Calculated properties

formula; symmetry; system; theory; remark; result
the reaction SiH3Cl* → SiH3* + Cl* on Ru/Si-terminated CsCl-type RuSi(110) precovered with 14.4 Si per nm²; -; 0.97 nm² cell; rev-vdW-DF2; "not checked against measurements; the surface itself rearranges"; reaction energy (each species adsorbed separately) -0.56 eV
H-covered Ge(001)-2×1; -; reaction GeH3(g) + H* → GeH4(g) (abstraction by a radical) at a surface Sn atom next to Ge, 2.56 nm² surface cell; rev-vdW-DF2//r²SCAN+rVV10; not checked against measurements; "reaction energy (from the separated reactants to the separated products) -1.01 eV; reaction energy (from the separated reactants to the adsorbed products, before desorption) -1.15 eV; desorption energy of the gaseous product 0.14 eV"
CN4Si2; Aea2; point defect Re(C), μ_Re − μ_Re(elemental) = -0.14 eV, μ_C − μ_C(elemental) = 0 eV; r²SCAN with HSE06 band edges; "the host itself is unstable; the chemical potentials are unsure; not converged with the cell's size; not checked against measurements"; "formation energy with Fermi level at valence band top (charge +2) 1.02 eV; formation energy with Fermi level at valence band top (charge +1) 1.87 eV; formation energy with Fermi level at valence band top (charge 0) 4.10 eV; formation energy with Fermi level at valence band top (charge -1) 6.76 eV; formation energy with Fermi level at valence band top (charge -2) 11.19 eV; formation energy with Fermi level in mid gap 3.87 eV"
GaN (P63mc) with Cl on 6.25% of the N sites (2.7×10²¹ cm⁻³); -; periodic array of neutral dopants, at the undoped r2SCAN lattice, no spin-orbit coupling; TASK on r²SCAN geometries; "not checked against measurements; the structure may be peculiar to so small a cell"; "shift of the valence band edge on doping (aligned at the host's cores) -0.172 eV; spectral weight kept by the valence band edge 93 %; share of the valence band edge on Cl 1.9 %"
gas-phase reaction Rh(OH)2F4 + H2O → Rh(OH)3F3 + HF; -; -; transition-state theory with Eckart tunneling on PW6B95-D3(BJ)//ωB97X-D3(BJ); the same calculation in ωB97M-V missed its lab check on rates; "log10 of the rate constant in cm³ molecule⁻¹ s⁻¹ (100 °C, high-pressure limit) -20.0; log10 of the rate constant in cm³ molecule⁻¹ s⁻¹ (200 °C, high-pressure limit) -18.5; log10 of the rate constant in cm³ molecule⁻¹ s⁻¹ (300 °C, high-pressure limit) -17.6; log10 of the rate constant in cm³ molecule⁻¹ s⁻¹ (400 °C, high-pressure limit) -16.9"
hydroxylated monoclinic HfO2(-111), with 2.3 terminal OH and 2.3 bridging OH per nm²; -; "C atom (in C4H13N2OZr; bonded to 3 H and N; one of 4 alike) of the adsorbed product of the step O-Zr(NMe2)3* + H2O → O-Zr(NMe2)2(OH)* + HNMe2 (earlier: Zr(NMe2)4 binds at O-H and loses NMe2 as HNMe2), coverage 0.76 per nm²"; r²SCAN ΔSCF on r²SCAN+rVV10 geometries; "not checked against measurements; the product may have lower forms"; "core-level C 1s binding-energy shift (relative to C bonded to 3 H and N in gaseous Zr(NMe2)4, a mean over 8 such atoms) -0.61 eV; initial-state part of the C 1s shift (relative to C bonded to 3 H and N in gaseous Zr(NMe2)4, a mean over 8 such atoms) 0.59 eV; final-state (screening) part of the C 1s shift (relative to C bonded to 3 H and N in gaseous Zr(NMe2)4, a mean over 8 such atoms) -1.20 eV"
Mo_i in amorphous Y2O3; -; ε_F = E_g/2, referenced to the VBM; DD-PBE0 on r²SCAN geometries; "not checked against measurements; a learned potential made the glass"; most stable charge state 4 e
Rh(CH2CHCH2)3 adsorbed on Rh(100); -; -; optB88-vdW//rev-vdW-DF2; "the same calculation in rev-vdW-DF2 missed its lab check on binding energies; a bond is so stretched that an adsorbate may be little more than its pieces"; "harmonic free energy of adsorption at 10 Pa (200 °C) -2.84 eV; harmonic free energy of adsorption at 10 Pa (300 °C) -2.55 eV; harmonic free energy of adsorption at 10 Pa (400 °C) -2.27 eV"
Sb on Ti's site in amorphous Ti47N33O20; -; mean over sites; PBEsol on r²SCAN geometries; "not checked against measurements; a learned potential made the glass; some hops differ from the host atom's; only 1 site gave a value; sites were chosen for an easy hop of the host's atom"; activation energy of the vacancy hop relative to Ti's own (barrier difference less binding) -1.72 eV
wurtzite AlN; -; S(N)–Ge(Al), charge -2, atom: S with 3 Al at 2.20 to 2.25 Å and 1 Ge at 2.32 Å, part of the defect; DFT-r2SCAN; -; Bader charge of S (ground state) -1.58 e
the second transition state in the aqueous oxidation of the Al-P bond of AlCl2(H2O)-PH2 (a cluster model of AlP) by Br2; -; "3 further explicit waters, etchant at 1 mol/L, multistep oxidation; at this point: Al-P breaks"; B3LYP-D4/C-PCM; -; "Al-P distance (bond to the leaving group) 3.471 Å; magnitude of the imaginary frequency 174 cm-1"
bare (111)-oriented copper surface; -; "surface Cu atom (bonded to 9 Cu, and to N of the adsorbate; 0.2 Å above the adsorbate-free surface's top heavy atom) beside intact adsorbed SiH2(NHtBu)2, coverage = 0.67/nm2"; PBEsol ΔSCF on r²SCAN+rVV10 geometries; its lab check passed, but had no case like this; "core-level Cu 2p3/2 binding energy (from the Fermi level, calibrated to one measured line) 932.59 eV; core-level Cu 2p3/2 binding-energy shift (relative to the substrate's own line) -0.22 eV"
NTi; Fm-3m; randomly distributed substitutional B on N sites, c = 12.0/100 per lattice site, or 24% relative to N sites only; DFT-PBEsol; -; "root-mean-square displacement of the atoms from their lattice sites 0.04 Å; largest principal strain against the perfect crystal at equal volume (in any cell, uncertain by up to 2 points) 0.1 %"
CMo; P-6m2; point defect Cd(C), Δμ_i ≤ 0 and vacancy E_f ≥ 0 as the only bounds on the rich limits, no limits from other compounds; optB86b-vdW on r²SCAN geometries; not checked against measurements; "solution energy (Mo-rich, Cd from bulk Cd) 8.96 eV; solution energy (C-rich, Cd from bulk Cd) 9.41 eV"
bare Pt(111) facet; -; reaction B2H6 → H* + B2H5* (dissociative adsorption), 1.07 nm² surface cell; RPBE//r²SCAN+rVV10; "not checked against measurements; its electronic state is in doubt; other bonds change too"; reaction energy (from the separated reactants to the product) -0.84 eV
AlPt; P2_13; freestanding 0.73 nm thick membrane with (100) surface orientation, made, thickness 6 atomic layers, each face terminated by Al and Pt and cut 0.92 Å above the subsurface Al/Pt layer, ordered Cl adatoms on the top face only, areal density 4.2 nm⁻²; DFT-r2SCAN; not checked against measurements; adsorption energy per Cl atom (against ½ Cl2, negative if bound, without zero-point energy) -2.18 eV
fivefold site of GaF3(01-12); -; reaction GaH2* + F* + SiH4(g) → GaH3* + SiH3F(g) at a top Ga atom (originally bonded to 5 F), 2.01 nm² surface cell; HSE06-D3(BJ)//r²SCAN+rVV10; "not checked against measurements; a state may be metastable"; reaction energy of the ligand's uptake 0.12 eV
wurtzite OZn; -; Sn(Zn)–Ag(Zn), charge +2, spin 1/2, about C1 symmetry, nucleus: O with 2 Zn at 1.95 to 1.99 Å, 1 Ag at 2.08 Å and 1 Sn at 2.15 Å, 2.08 Å from the atom with the most spin; r²SCAN on HSE06 geometries; -; "quadrupole coupling eQVzz/h of ¹⁷O -0.74 MHz; net spin on the atom (in its Voronoi cell) 0.085 electrons"
aqueous-phase attack of the HF2⁻ ion that cleaves the Si–N bond of Si(OH)3-NHSiH3 (a cluster representing silicon nitride); -; with 2 extra explicit water molecules and 1 M etchant, via an associative route other than the lowest route identified; PBE0-D3(BJ)/SMD//B3LYP-D4; "this method missed its lab check; ωB97M-V's Si-N barriers are far below those from measured etch rates"; Gibbs energy barrier at 25 °C (largest rise from the reactants or any minimum reached first) 61.2 kJ/mol
amorphous In-Zn-O with In:Zn = 1:1; -; "O atom (bonded to 2 In and 2 Zn; 2.98 Å from the defect) at an O vacancy with one H 2.0 Å away (charge -1; as H on metal; the missing O was bonded to 3 In and 1 Zn; the metals nearest to the vacant site are Zn at 1.5 Å, In at 2.0 Å, In at 2.3 Å, In at 2.8 Å and In at 3.0 Å)"; DFT-r2SCAN; "such values missed their lab check; a learned potential made the glass; it may ionize in a larger cell; metals trap two of the electrons, and in HSE06 such forms are almost never as stable as charge +1"; "quadrupole coupling C_Q of ¹⁷O 2.17 MHz; field-gradient asymmetry η 0.23"
amorphous In-Ga oxide (In:Ga = 1:1); -; "Ga atom (bonded to 4 O; 3.00 Å from the defect) at an O vacancy (charge 0; the missing O was bonded to 1 In and 2 Ga; nearest metals In at 1.5 Å, Ga at 1.8 Å, Ga at 2.5 Å, Ga at 3.0 Å and Ga at 3.6 Å)"; DFT-r2SCAN; "not checked against measurements; a learned potential made the glass; with the core hole its sign may differ"; "initial-state Ga 1s binding-energy shift (relative to its element's mean in the defect-free film) 0.27 eV; initial-state Ga 1s binding-energy shift (relative to the same atom without the defect) -0.01 eV"
transition state of the gas-phase protolysis Ni(CH2CHCH2)Cp + H2O2 → Ni(OOH)Cp + CH3CHCH2; -; via the spin-singlet route; ωB97X-D3(BJ); -; "H-C distance (forming bond) 1.41 Å; H-C Mayer bond order (forming bond) 0.51"
non-crystalline In–Ga–Zn oxide with [In]:[Ga]:[Zn] = 10:1:1; -; "In atom (bonded to 5 O; 3.73 Å from the defect) at interstitial H (charge +1; as a hydroxyl; nearest metals In at 2.5 Å, In at 2.6 Å, In at 2.6 Å, In at 2.7 Å and In at 3.2 Å)"; LAK on r²SCAN geometries; "such values missed their lab check, which had only other elements; a learned potential made the glass"; quadrupole coupling C_Q of ¹¹⁵In 235 MHz
SiO2(101) (α-cristobalite, single SiOH: 4.9 nm⁻²); -; "C atom (in C2H7GaN; bonded to 2 H, C and Ga) of the adsorbed product of the step O-GaEt2* + NH3 → O-GaEt(NH2)* + C2H6 (earlier: GaEt3 binds at O-H and loses Et as C2H6), coverage = 0.61/nm2"; r²SCAN ΔSCF on r²SCAN+rVV10 geometries; "its lab check passed, but had no case like this; the product may have lower forms"; core-level C 1s binding energy (from the vacuum level of the adsorbate-free surface, calibrated to one measured line) 289.95 eV
Ti occupying a Si site at the coincidence-site-lattice Σ5 (210)[001] symmetric tilt boundary in fluorite NiSi2; -; solute coverage of one atom per 1.30 nm²; RPBE; "not checked against measurements; the fracture surfaces are metastable; the cut leaves faces that lie above the crystal's plain ones"; Rice-Wang change in the work of separation per solute atom (negative if embrittling) (solute left where the cleavage finds it) 1.21 eV
BN; F-43m; H(i)–V(B), charge +1, spin 3/2, about C3v symmetry, nucleus: N with 4 B at 1.57 Å, 2.41 Å from the atom with the most spin, mean of 3 alike; DFT-HSE06; "a state with opposed spins is lower; not HSE06's ground state"; "isotropic ¹⁴N hyperfine coupling a 2.62 MHz; axial ¹⁴N hyperfine coupling b (A∥ = a + 2b) 1.32 MHz; quadrupole coupling eQVzz/h of ¹⁴N 0.48 MHz; field-gradient asymmetry η 0.12; net spin on the atom (in its Voronoi cell) 0.060 electrons; net s spin on the atom (in its PAW sphere) 0.004 electrons"
gaseous Nb(tBu)F4; -; name: (tert-butyl)tetrafluoroniobium; ωB97M-V//ωB97X-D3(BJ); the ion is at best metastable; change in the cation's energy on relaxing from the neutral's geometry -1.24 eV
zinc blende SZn; -; point defect Cu(Zn), net magnetization 1 μB (q = 0), 0 μB (q = -1); HISS; such values missed their lab check; "emission width at 0 K (electron capture at charge 0) 0.22 eV; emission width at 0 K (hole capture at charge -1) 0.21 eV"
amorphous In-Zn-O with In:Zn = 2:1; -; "Zn atom (bonded to 4 O; 3.26 Å from the defect) at an O vacancy (charge +2; the missing O was bonded to 3 In; nearest metals In at 2.1 Å, In at 2.5 Å, In at 2.8 Å, Zn at 3.0 Å and Zn at 3.3 Å)"; DFT-r2SCAN; "such values missed their lab check; a learned potential made the glass; includes a lasting rearrangement of the glass"; "quadrupole coupling C_Q of ⁶⁷Zn -10.4 MHz; field-gradient asymmetry η 0.30"
polar o-ZrO2 co-doped on the cation sublattice with Ca (3.12%) and Nb (6.25%); -; no applied stress, Zr29Nb2CaO64 quasirandom supercell (one configuration), homogeneous reversal via polar-spacer layer interchange; r²SCAN+rVV10; -; "mean travel of the anions relative to the cations 0.575 Å; effective charge of an anion over its travel -1.98 e"
a free-standing (100) film of 8 cation layers cut from tetragonal (P42/nmc) Hf0.5Zr0.5O2; -; indexed on a 3.6 × 3.6 × 5.2 Å cell, Hf and Zr in alternate planes, with 3 HCl taken up on each face per 37 Å² cell; r²SCAN+rVV10; not checked against measurements; "mean bond length of Cl bound to 1 cation (at the surface) 2.47 Å; mean Bader charge of Cl bound to 1 cation (at the surface) -0.66 e; mean bond length of Cl bound to 3 cations (at the surface) 2.79 Å; mean Bader charge of Cl bound to 3 cations (at the surface) -0.71 e; mean bond length of O bound to 3 cations (at the surface) 2.09 Å; mean Bader charge of O bound to 3 cations (at the surface) -1.30 e"
gaseous YCl2(OMe); -; name: dichloro(methoxo)yttrium; G0W0@ωB97X-D3(BJ)//ωB97X-D3(BJ); not checked against measurements; "binding energy of occupied level 1 (counted from the highest, with levels of like energy grouped) 10.9 eV; binding energy of occupied level 2 (counted from the highest, with levels of like energy grouped) 11.1 eV; binding energy of occupied level 3 (counted from the highest, with levels of like energy grouped) 11.4 eV; binding energy of occupied level 4 (counted from the highest, with levels of like energy grouped) 11.5 eV; binding energy of occupied level 5 (counted from the highest, with levels of like energy grouped) 12.0 eV; binding energy of occupied level 6 (counted from the highest, with levels of like energy grouped) 12.3 eV"